We ran r²SCAN on layered hexagonal AlN doped with 8.33 cat% Er, held flat (cell and ions relaxed to zero stress, single Al₄₄Er₄N₄₈ SQS cell) (remark: not checked against measurements) and found that its relative energy with respect to the wurtzite phase is 223.6 meV per formula unit.

When Lu-doped rocksalt GaN with 41.7% of the cation sites substituted (cell and ions relaxed to zero stress, single Ga₂₈Lu₂₀N₄₈ SQS cell) is calculated with GGA-PBEsol (remark: the same calculation in r2SCAN+rVV10 missed its lab check), the relative energy with respect to the wurtzite phase is 284.5 meV per formula unit.